r2SCAN run on TaWO6 (Fm-3m) finished: interband contribution to ε_2 at 0.5 eV = 3.1, interband contribution to ε_2 at 0.75 eV = 1.0, interband contribution to ε_2 at 1 eV = 0.60, interband contribution to ε_2 at 1.25 eV = 0.39, interband contribution to ε_2 at 1.5 eV = 0.26, interband contribution to ε_2 at 2 eV = 0.01